PBEsol ΔSCF on HSE06 geometries predicts that a Hf atom (bonded to 6 O at 2.03 to 2.22 Å; 4.9 Å from the defect's centre; 3.2 Å into the amorphous HfO2 from the interface) at interstitial O (charge 0; 0.7 Å into the amorphous SiO2 from the interface) in a stack of amorphous HfO2/amorphous SiO2 heterostructure (remark: atoms' shifts narrowly missed their lab check; one small model of the interface; includes a wider rearrangement of the stack; atoms move off their sites; the frozen core made Hf's shifts 21% too large in test molecules) has a ΔEB(Hf 4f) relative to the same atom in the defect-free system of -0.04 eV, an initial-state component of the Hf 4f CLS vs. the same atom in the defect-free cell of -0.04 eV and a final-state term of ΔEB(Hf 4f) relative to the same atom in the defect-free model of 0.00 eV.